When CBr4 (I-42m) (at 3 GPa) is calculated with HISS+SOC, the calculated bandgap is 4.16 eV.
When orthorhombic S₃SeZr₂ (#42) (external pressure of 8 GPa) is calculated with GFN1-xTB (tight binding), the N(E) within ~0.2 eV of EF is 1.144 states/eV per atom.